crystal & space group & theory & result \\
\hline
trigonal HgMg₂F₆ & P3̄1m, No. 162 & r2SCAN & electron effective mass for density of states calculations 0.61 m_0; conduction-band effective DOS at 300 K 1.2e+19 cm⁻³; effective mass (holes) 1.9 m_0; hole DOS mass mdh 9.9 m_0; effective density of states for holes at T = 300 K 7.8e+20 cm⁻³; valence-band separation Ev1 − Ev2 0.00 eV \\
cubic Mo₂Ca₃Si₃O₁₂ & Ia3̄d, No. 230 & r2SCAN+U & electron effective mass for density of states calculations 0.95 m_0; conduction-band effective DOS at 300 K 2.3e+19 cm⁻³; separation between the lowest conduction band and the next one of the same spin 0.39 eV; effective mass (holes) 4.6 m_0; hole DOS mass mdh 7.2 m_0; effective density of states for holes at T = 300 K 4.8e+20 cm⁻³ \\
C12H12Br2MnN4O2 & C2/c & r2SCAN+rVV10 & electron effective mass for density of states calculations 7.4 m_0; conduction-band effective DOS at 300 K 5.1e+20 cm⁻³; separation between the lowest conduction band and the next one of the same spin 0.02 eV; effective mass (holes) 13 m_0; hole DOS mass mdh 9.1 m_0; effective density of states for holes at T = 300 K 6.8e+20 cm⁻³ \\
V4OF11 & C2 & r2SCAN+U & electron effective mass for density of states calculations 6.0 m_0; conduction-band effective DOS at 300 K 3.7e+20 cm⁻³; separation between the lowest conduction band and the next one of the same spin 0.34 eV; absolute energy difference between the majority- and minority-spin conduction band edges 1.23 eV; effective mass (holes) 10 m_0; hole DOS mass mdh 6.1 m_0 \\
Cs2PtNpO6 & I4/mmm & r2SCAN & electron effective mass for density of states calculations 4.8 m_0; conduction-band effective DOS at 300 K 2.6e+20 cm⁻³; separation between the lowest conduction band and the next one of the same spin 0.19 eV; hole DOS mass mdh 28 m_0; effective density of states for holes at T = 300 K 3.7e+21 cm⁻³; separation of the two highest valence bands in the VBM spin channel 0.05 eV \\
hexagonal LaSrSi₄N₇ & P6₃mc, No. 186 & r2SCAN & electron effective mass for density of states calculations 0.44 m_0; conduction-band effective DOS at 300 K 7.4e+18 cm⁻³; energy separation to the next conduction band 0.60 eV; effective mass (holes) 2.2 m_0; hole DOS mass mdh 4.8 m_0; effective density of states for holes at T = 300 K 2.7e+20 cm⁻³ \\
orthorhombic RuRb₅O₄F₂ & Amm2, No. 38 & r2SCAN & electron effective mass for density of states calculations 10 m_0; conduction-band effective DOS at 300 K 8.1e+20 cm⁻³; separation between the lowest conduction band and the next one of the same spin 0.48 eV; effective mass (holes) 20 m_0; hole DOS mass mdh 11 m_0; effective density of states for holes at T = 300 K 9.4e+20 cm⁻³ \\
Li5BrCl4 & C2/m & r2SCAN & electron effective mass for density of states calculations 0.45 m_0; conduction-band effective DOS at 300 K 7.6e+18 cm⁻³; energy separation to the next conduction band 1.04 eV; effective mass (holes) 1.2 m_0; hole DOS mass mdh 3.0 m_0; effective density of states for holes at T = 300 K 1.3e+20 cm⁻³ \\
cubic CrRb₃H₆ & Fm3̄m, No. 225 & r2SCAN & electron effective mass for density of states calculations 1.7 m_0; conduction-band effective DOS at 300 K 5.6e+19 cm⁻³; separation between the lowest conduction band and the next one of the same spin 0.31 eV; separation of the two highest valence bands in the VBM spin channel 0.00 eV \\
triclinic C₁₅H₁₉NO₂ & P1̄, No. 2 & r2SCAN+rVV10 & electron effective mass for density of states calculations 10 m_0; conduction-band effective DOS at 300 K 8.5e+20 cm⁻³; energy separation to the next conduction band 0.00 eV; effective mass (holes) 12 m_0; hole DOS mass mdh 12 m_0; effective density of states for holes at T = 300 K 1e+21 cm⁻³ \\
monoclinic Hf₂BaO₅ & C2/m, No. 12 & r2SCAN & electron effective mass for density of states calculations 1.3 m_0; conduction-band effective DOS at 300 K 3.5e+19 cm⁻³; energy separation to the next conduction band 0.22 eV; effective mass (holes) 4.9 m_0; hole DOS mass mdh 5.7 m_0; effective density of states for holes at T = 300 K 3.4e+20 cm⁻³ \\
cubic Co₄Cu₃TlO₁₂ & Im3̄, No. 204 & r2SCAN+U & electron effective mass for density of states calculations 7.5 m_0; conduction-band effective DOS at 300 K 5.2e+20 cm⁻³; energy separation to the next conduction band 0.00 eV; effective mass (holes) 2.3 m_0; hole DOS mass mdh 4.9 m_0; effective density of states for holes at T = 300 K 2.7e+20 cm⁻³ \\
monoclinic SmAg(C₂O₄)(SO₄)·2H₂O & P2₁/c, No. 14 & r2SCAN+rVV10 & electron effective mass for density of states calculations 7.7 m_0; conduction-band effective DOS at 300 K 5.4e+20 cm⁻³; energy separation to the next conduction band 0.00 eV; effective mass (holes) 3.0 m_0; hole DOS mass mdh 3.8 m_0; effective density of states for holes at T = 300 K 1.9e+20 cm⁻³ \\
trigonal Tl₃ScP₂O₈ & P3̄m1, No. 164 & r2SCAN & electron effective mass for density of states calculations 1.4 m_0; conduction-band effective DOS at 300 K 4e+19 cm⁻³; energy separation to the next conduction band 0.68 eV; effective mass (holes) 5.3 m_0; hole DOS mass mdh 17 m_0; effective density of states for holes at T = 300 K 1.8e+21 cm⁻³ \\
Rb4SiS4 & P42/nmc & r2SCAN+rVV10 & electron effective mass for density of states calculations 0.37 m_0; conduction-band effective DOS at 300 K 5.7e+18 cm⁻³; energy separation to the next conduction band 0.28 eV; effective mass (holes) 8.0 m_0; hole DOS mass mdh 9.4 m_0; effective density of states for holes at T = 300 K 7.2e+20 cm⁻³ \\
orthorhombic TaMnSr₄O₈ & Cmmm, No. 65 & r2SCAN+U & electron effective mass for density of states calculations 1.8 m_0; conduction-band effective DOS at 300 K 6.3e+19 cm⁻³; separation between the lowest conduction band and the next one of the same spin 1.20 eV; effective mass (holes) 0.73 m_0; hole DOS mass mdh 2.1 m_0; effective density of states for holes at T = 300 K 7.6e+19 cm⁻³ \\
hexagonal NbLuN₂ & P6₃/mmc, No. 194 & r2SCAN & electron effective mass for density of states calculations 1.0 m_0; conduction-band effective DOS at 300 K 2.7e+19 cm⁻³; energy separation to the next conduction band 0.00 eV; effective mass (holes) 0.10 m_0; hole DOS mass mdh 0.17 m_0; effective density of states for holes at T = 300 K 1.7e+18 cm⁻³ \\
monoclinic Np₂LiNa₃N₆ & C2/m, No. 12 & r2SCAN & electron effective mass for density of states calculations 4.1 m_0; conduction-band effective DOS at 300 K 2.1e+20 cm⁻³; energy separation to the next conduction band 0.27 eV; effective mass (holes) 2.1 m_0; hole DOS mass mdh 3.4 m_0; effective density of states for holes at T = 300 K 1.6e+20 cm⁻³ \\
orthorhombic ScAsS & Pnma, No. 62 & r2SCAN & electron effective mass for density of states calculations 0.35 m_0; conduction-band effective DOS at 300 K 5.2e+18 cm⁻³; energy separation to the next conduction band 0.83 eV; effective mass (holes) 0.45 m_0; hole DOS mass mdh 0.90 m_0; effective density of states for holes at T = 300 K 2.1e+19 cm⁻³ \\
C13H16Br2Zr & P-1 & r2SCAN+rVV10 & electron effective mass for density of states calculations 8.2 m_0; conduction-band effective DOS at 300 K 5.9e+20 cm⁻³; energy separation to the next conduction band 0.00 eV; effective mass (holes) 7.5 m_0; hole DOS mass mdh 5.5 m_0; effective density of states for holes at T = 300 K 3.3e+20 cm⁻³ \\
C5H6N2O2S & P-1 & r2SCAN+rVV10 & electron effective mass for density of states calculations 7.0 m_0; conduction-band effective DOS at 300 K 4.6e+20 cm⁻³; energy separation to the next conduction band 0.11 eV; effective mass (holes) 6.1 m_0; hole DOS mass mdh 8.8 m_0; effective density of states for holes at T = 300 K 6.6e+20 cm⁻³ \\
monoclinic In₂NiLi₃O₆ & C2/m, No. 12 & r2SCAN+U & electron effective mass for density of states calculations 4.5 m_0; conduction-band effective DOS at 300 K 2.4e+20 cm⁻³; separation between the lowest conduction band and the next one of the same spin 1.62 eV; effective mass (holes) 2.3 m_0; hole DOS mass mdh 3.7 m_0; effective density of states for holes at T = 300 K 1.8e+20 cm⁻³ \\
tetragonal YbEuH₂Br₂ & P4mm, No. 99 & r2SCAN & electron effective mass for density of states calculations 0.29 m_0; conduction-band effective DOS at 300 K 4e+18 cm⁻³; separation between the lowest conduction band and the next one of the same spin 0.42 eV; absolute energy difference between the majority- and minority-spin conduction band edges 0.08 eV; separation of the two highest valence bands in the VBM spin channel 0.00 eV; absolute energy difference between the majority- and minority-spin VBMs 0.02 eV \\
trigonal V₂BaSiO₈ & P3̄, No. 147 & r2SCAN & electron effective mass for density of states calculations 8.6 m_0; conduction-band effective DOS at 300 K 6.3e+20 cm⁻³; energy separation to the next conduction band 0.00 eV; effective mass (holes) 3.4 m_0; hole DOS mass mdh 6.8 m_0; effective density of states for holes at T = 300 K 4.4e+20 cm⁻³ \\
rhombohedral C₁₈H₄₈GeSi₄ & R3, No. 146 & r2SCAN+rVV10 & electron effective mass for density of states calculations 1.0 m_0; conduction-band effective DOS at 300 K 2.6e+19 cm⁻³; energy separation to the next conduction band 0.38 eV; effective mass (holes) 12 m_0; hole DOS mass mdh 8.9 m_0; effective density of states for holes at T = 300 K 6.7e+20 cm⁻³ \\
orthorhombic C₆H₈MnN₈O₄ & Pnnm, No. 58 & r2SCAN+rVV10 & electron effective mass for density of states calculations 15 m_0; conduction-band effective DOS at 300 K 1.5e+21 cm⁻³; separation between the lowest conduction band and the next one of the same spin 0.00 eV; hole DOS mass mdh 20 m_0; effective density of states for holes at T = 300 K 2.3e+21 cm⁻³; separation of the two highest valence bands in the VBM spin channel 0.00 eV \\
orthorhombic HfCrLiS₄ & Imma, No. 74 & r2SCAN & electron effective mass for density of states calculations 0.81 m_0; conduction-band effective DOS at 300 K 1.8e+19 cm⁻³; separation between the lowest conduction band and the next one of the same spin 0.06 eV; effective mass (holes) 2.2 m_0; hole DOS mass mdh 5.2 m_0; effective density of states for holes at T = 300 K 3e+20 cm⁻³ \\
cubic IrKRb₂F₆ & Fm3̄m, No. 225 & r2SCAN & electron effective mass for density of states calculations 5.7 m_0; conduction-band effective DOS at 300 K 3.4e+20 cm⁻³; energy separation to the next conduction band 0.10 eV; effective mass (holes) 18 m_0; hole DOS mass mdh 37 m_0; effective density of states for holes at T = 300 K 5.7e+21 cm⁻³ \\
cubic AmNaFr₂Cl₆ & Fm3̄m, No. 225 & r2SCAN+rVV10 & electron effective mass for density of states calculations 3.8 m_0; conduction-band effective DOS at 300 K 1.8e+20 cm⁻³; separation between the lowest conduction band and the next one of the same spin 3.54 eV; absolute energy difference between the majority- and minority-spin conduction band edges 2.57 eV; effective mass (holes) 13 m_0; hole DOS mass mdh 12 m_0 \\
monoclinic Na₂RbCsBr₄ & P2/m, No. 10 & r2SCAN+rVV10 & electron effective mass for density of states calculations 0.36 m_0; conduction-band effective DOS at 300 K 5.5e+18 cm⁻³; energy separation to the next conduction band 0.86 eV; effective mass (holes) 2.9 m_0; hole DOS mass mdh 3.6 m_0; effective density of states for holes at T = 300 K 1.7e+20 cm⁻³ \\
Li4Ca2MgSi2N6 & C2/m & r2SCAN & electron effective mass for density of states calculations 1.1 m_0; conduction-band effective DOS at 300 K 2.9e+19 cm⁻³; energy separation to the next conduction band 0.44 eV; effective mass (holes) 2.2 m_0; hole DOS mass mdh 3.9 m_0; effective density of states for holes at T = 300 K 1.9e+20 cm⁻³ \\
rhombohedral NaTi₂(PO₄)₃ (sodium titanium phosphate) & R3̄c, No. 167 & r2SCAN & electron effective mass for density of states calculations 17 m_0; conduction-band effective DOS at 300 K 1.7e+21 cm⁻³; energy separation to the next conduction band 0.00 eV; effective mass (holes) 1.9 m_0; hole DOS mass mdh 2.2 m_0; effective density of states for holes at T = 300 K 8.1e+19 cm⁻³ \\